First-principles data

InGaZnO4 in the amorphous state, O atom (bonded to 1 In and 2 Ga; 3.23 Å from the defect) at an O vacancy holding one H (charge +1; as H on metal; the missing O was bonded to 2 In and 1 Zn; nearest metals In at 2.0 Å, In at 2.2 Å, Zn at 2.6 Å, Ga at 3.4 Å and Ga at 3.6 Å); r2SCAN (remark: such values missed their lab check; a learned potential made the glass; includes a lasting rearrangement of the glass); NQCC C_Q for ¹⁷O: 5.39 MHz; η (EFG): 0.12